Calculated properties

1. HfTiSi (I4/mmm): MACE-MPA-0 (machine-learned potential) Voigt–Reuss–Hill shear modulus 78.55 GPa, Hill-averaged Young's modulus 201.1 GPa, stiffness matrix element C11 192.8 GPa, stiffness matrix element C12 123.1 GPa, stiffness matrix element C13 118.4 GPa, stiffness matrix element C33 286.6 GPa
2. Al₅P₂As₃ (Imm2, no. 44), at the lattice parameters of Ga₅P₂As₃: r2SCAN mean nearest-neighbor separation 2.393 Å, Al-site bond length averaged over the 4 nearest neighbours 2.416 Å